First-principles data

Task: estimate the r2SCAN result for an H atom (neighbours Ga at 1.83 Å (which has 5 O), In at 1.84 Å (4 O); nearest O at 2.66 and 2.67 Å) at an O vacancy holding one H (charge +1; as H on metal; the missing O was bonded to 2 In and 1 Ga; nearest metals In at 1.9 Å, Ga at 2.0 Å, In at 2.5 Å, In at 3.4 Å and In at 3.4 Å) in amorphous InGaO_x (In/Ga = 2/1) (remark: such values missed their lab check, which had only other elements; a learned potential made the glass).
Answer: C_Q (e²qQ/h) of ²H 0.056 MHz and EFG asymmetry parameter η 0.20

Q: What does LAK on r²SCAN geometries give for an H atom (of a hydroxyl; nearest O at 0.984 and 1.88 Å; its O has Zn at 1.97 Å (which has 4 O), Zn at 2.06 Å (3 O), Zn at 2.36 Å (5 O)) at interstitial H (charge -1; as a hydroxyl; nearest metals Zn at 2.5 Å, Zn at 2.6 Å, Zn at 2.7 Å, Zn at 2.8 Å and Zn at 2.9 Å) in amorphous GaZnO_x (Ga/Zn = 1/5) (remark: such values missed their lab check, which had only other elements; a learned potential made the glass; metals trap two of the electrons, and in HSE06 such forms are almost never as stable as charge +1; includes a lasting rearrangement of the glass)?
A: The C_Q (e²qQ/h) of ²H is 0.237 MHz and the EFG asymmetry parameter η is 0.06.

Q: What does r2SCAN give for an H atom (neighbours Ga at 1.61 Å (which has 5 O); nearest O at 2.53 and 2.60 Å) at interstitial H (charge -1; as H on metal; nearest metals Ga at 1.6 Å, In at 2.6 Å, Ga at 2.7 Å, Zn at 2.7 Å and Ga at 2.8 Å) in amorphous In-Ga-Zn-O (In:Ga:Zn = 2:1:1) (remark: such values missed their lab check, which had only other elements; a learned potential made the glass; usually not the lowest form at this charge)?
A: The C_Q (e²qQ/h) of ²H is 0.058 MHz and the EFG asymmetry parameter η is 0.09.

Q: What does LAK on r²SCAN geometries give for an H atom (neighbours Ga at 1.69 Å (which has 4 O), Ga at 1.80 Å (5 O); nearest O at 2.36 and 2.46 Å) at an O vacancy with one H 4.2 Å away (charge -1; as H on metal; the missing O was bonded to 2 In and 2 Ga; the metals nearest to the vacant site are In at 1.6 Å, Zn at 1.8 Å, Ga at 1.9 Å, Ga at 3.1 Å and Ga at 3.6 Å) in amorphous In-Ga-Zn oxide (In:Ga:Zn = 2:3:1) (remark: such values missed their lab check, which had only other elements; a learned potential made the glass; it may ionize in a larger cell; metals trap two of the electrons, and in HSE06 such forms are almost never as stable as charge +1)?
A: The C_Q (e²qQ/h) of ²H is 0.086 MHz and the EFG asymmetry parameter η is 0.11.

Q: What does r2SCAN give for an H atom (neighbours Ga at 1.54 Å (which has 4 O); nearest O at 2.40 and 2.72 Å) at an O vacancy holding one H (charge -1; as H on metal; the missing O was bonded to 3 Ga; nearest metals Ga at 1.6 Å, Ga at 1.7 Å, Ga at 2.1 Å, Ga at 3.2 Å and Ga at 3.6 Å) in amorphous GaZnO_x (Ga/Zn = 5/1) (remark: such values missed their lab check, which had only other elements; a learned potential made the glass; metals trap two of the electrons)?
A: The C_Q (e²qQ/h) of ²H is 0.078 MHz and the EFG asymmetry parameter η is 0.08.

Q: What does r2SCAN give for an H atom (of a hydroxyl; nearest O at 0.980 and 1.73 Å; its O has In at 2.11 Å (which has 6 O), In at 2.29 Å (6 O), In at 2.38 Å (6 O)) at interstitial H (charge +1; as a hydroxyl; nearest metals In at 2.4 Å, In at 2.6 Å, In at 2.7 Å, Ga at 2.8 Å and Ga at 2.8 Å) in amorphous In-Ga-Zn-O (In:Ga:Zn = 4:1:1) (remark: such values missed their lab check, which had only other elements; a learned potential made the glass; includes a lasting rearrangement of the glass)?
A: The C_Q (e²qQ/h) of ²H is 0.242 MHz and the EFG asymmetry parameter η is 0.08.

Q: What does LAK on r²SCAN geometries give for an H atom (of a hydroxyl; nearest O at 0.982 and 2.06 Å; its O has Ga at 1.94 Å (which has 4 O), Ga at 2.04 Å (6 O), In at 2.46 Å (3 O)) at interstitial H (charge -1; as a hydroxyl; nearest metals Ga at 2.5 Å, Ga at 2.6 Å, In at 2.9 Å, In at 3.1 Å and Ga at 3.3 Å) in amorphous InGaO_x (In/Ga = 1/2) (remark: such values missed their lab check, which had only other elements; a learned potential made the glass; it may ionize in a larger cell; metals trap two of the electrons, and in HSE06 such forms are almost never as stable as charge +1)?
A: The C_Q (e²qQ/h) of ²H is 0.248 MHz and the EFG asymmetry parameter η is 0.03.

Task: estimate the r2SCAN result for an H atom (of a hydroxyl; nearest O at 1.028 and 1.59 Å; its O has In at 2.15 Å (which has 3 O), In at 2.20 Å (6 O)) at interstitial H (charge -1; as a hydroxyl; nearest metals In at 2.6 Å, In at 2.6 Å, In at 2.9 Å, In at 3.2 Å and In at 3.5 Å) in amorphous InGaO_x (In/Ga = 3/1) (remark: such values missed their lab check, which had only other elements; a learned potential made the glass; metals trap two of the electrons, and in HSE06 such forms are almost never as stable as charge +1).
Answer: C_Q (e²qQ/h) of ²H 0.143 MHz and EFG asymmetry parameter η 0.19

Task: estimate the HSE06 on r²SCAN geometries result for an H atom (of a hydroxyl; nearest O at 1.002 and 1.57 Å; its O has Ga at 1.83 Å (which has 4 O), Zn at 1.98 Å (4 O)) at an O vacancy holding two H (charge +2; as one H on metal and a hydroxyl; the missing O was bonded to 2 Ga and 1 Zn; nearest metals Ga at 1.9 Å, Ga at 1.9 Å, Ga at 2.9 Å, Zn at 3.0 Å and Zn at 3.3 Å) in amorphous GaZnO_x (Ga/Zn = 1/2) (remark: such values missed their lab check, which had only other elements; a learned potential made the glass).
Answer: C_Q (e²qQ/h) of ²H 0.186 MHz and EFG asymmetry parameter η 0.10

Task: estimate the HSE06 on r²SCAN geometries result for an H atom (of a hydroxyl; nearest O at 0.970 and 2.24 Å; its O has Ga at 1.94 Å (which has 5 O), In at 2.32 Å (6 O), In at 2.59 Å (5 O)) at interstitial H (charge -1; as a hydroxyl; nearest metals Ga at 2.3 Å, Ga at 2.6 Å, In at 2.6 Å, In at 2.9 Å and Ga at 3.1 Å) in amorphous InGaO_x (In/Ga = 1/1) (remark: such values missed their lab check, which had only other elements; a learned potential made the glass; metals trap two of the electrons, and in HSE06 such forms are almost never as stable as charge +1; includes a lasting rearrangement of the glass).
Answer: C_Q (e²qQ/h) of ²H 0.293 MHz and EFG asymmetry parameter η 0.03

Q: What does LAK on r²SCAN geometries give for an H atom (neighbours Ga at 1.56 Å (which has 3 O); nearest O at 2.78 and 2.80 Å) at an O vacancy holding one H (charge -1; as H on metal; the missing O was bonded to 1 Ga and 3 Zn; nearest metals Ga at 1.8 Å, Zn at 2.6 Å, Zn at 2.6 Å, Zn at 2.7 Å and Ga at 2.8 Å) in amorphous GaZnO_x (Ga/Zn = 1/1) (remark: such values missed their lab check, which had only other elements; a learned potential made the glass; metals trap two of the electrons; includes a lasting rearrangement of the glass)?
A: The C_Q (e²qQ/h) of ²H is 0.077 MHz and the EFG asymmetry parameter η is 0.02.

Q: What does LAK on r²SCAN geometries give for an H atom (of a hydroxyl; nearest O at 1.021 and 1.56 Å; its O has Ga at 1.95 Å (which has 4 O), Zn at 2.05 Å (4 O), Zn at 2.11 Å (4 O)) at an O vacancy holding two H (charge +2; as one H on metal and a hydroxyl; the missing O was bonded to 2 In and 2 Zn; nearest metals In at 2.1 Å, In at 2.1 Å, Zn at 2.2 Å, Zn at 2.5 Å and Ga at 3.4 Å) in melt-quenched amorphous InGaZnO$_4$ (quench rate 3 K/ps) (remark: such values missed their lab check, which had only other elements; a learned potential made the glass)?
A: The C_Q (e²qQ/h) of ²H is 0.142 MHz and the EFG asymmetry parameter η is 0.06.

Task: estimate the HSE06 on r²SCAN geometries result for an H atom (of a hydroxyl; nearest O at 1.025 and 1.52 Å; its O has Zn at 1.99 Å (which has 3 O), In at 2.17 Å (6 O), In at 2.30 Å (6 O)) at interstitial H (charge -1; as a hydroxyl; nearest metals Zn at 2.3 Å, Zn at 2.5 Å, In at 2.6 Å, In at 2.6 Å and In at 2.8 Å) in amorphous InZnO_x (In/Zn = 1/2) (remark: such values missed their lab check, which had only other elements; a learned potential made the glass; it may ionize in a larger cell; metals trap two of the electrons, and in HSE06 such forms are almost never as stable as charge +1; includes a lasting rearrangement of the glass).
Answer: C_Q (e²qQ/h) of ²H 0.139 MHz and EFG asymmetry parameter η 0.02

Task: estimate the LAK on r²SCAN geometries result for an H atom (neighbours Ga at 1.60 Å (which has 3 O); nearest O at 2.73 and 2.82 Å) at an O vacancy holding one H (charge +1; as H on metal; the missing O was bonded to 1 In, 1 Ga and 1 Zn; nearest metals Ga at 1.8 Å, Zn at 2.3 Å, In at 2.6 Å, Ga at 3.2 Å and Zn at 3.3 Å) in amorphous In-Ga-Zn-O (In:Ga:Zn = 1:2:1) (remark: such values missed their lab check, which had only other elements; a learned potential made the glass).
Answer: C_Q (e²qQ/h) of ²H 0.068 MHz and EFG asymmetry parameter η 0.02

Task: estimate the HSE06 on r²SCAN geometries result for an H atom (neighbours In at 1.83 Å (which has 5 O), Ga at 1.84 Å (4 O); nearest O at 2.32 and 2.53 Å) at an O vacancy holding two H (charge 0; as two H on metals; the missing O was bonded to 1 In, 1 Ga and 2 Zn; nearest metals Zn at 1.9 Å, Zn at 2.0 Å, In at 2.2 Å, Ga at 2.3 Å and Ga at 3.6 Å) in amorphous In-Ga-Zn-O (In:Ga:Zn = 1:4:1) (remark: such values missed their lab check, which had only other elements; a learned potential made the glass; includes a lasting rearrangement of the glass).
Answer: C_Q (e²qQ/h) of ²H 0.070 MHz and EFG asymmetry parameter η 0.09

Q: What does HSE06 on r²SCAN geometries give for an H atom (neighbours Zn at 1.63 Å (which has 3 O), Ga at 1.74 Å (4 O); nearest O at 2.32 and 2.47 Å) at an O vacancy holding one H (charge -1; as H on metal; the missing O was bonded to 2 Ga and 2 Zn; nearest metals Zn at 1.3 Å, Ga at 1.9 Å, Ga at 2.4 Å, Zn at 2.5 Å and Zn at 2.9 Å) in amorphous In-Ga-Zn oxide (In:Ga:Zn = 1:1:4) (remark: such values missed their lab check, which had only other elements; a learned potential made the glass; metals trap two of the electrons, and in HSE06 such forms are almost never as stable as charge +1)?
A: The C_Q (e²qQ/h) of ²H is 0.066 MHz and the EFG asymmetry parameter η is 0.32.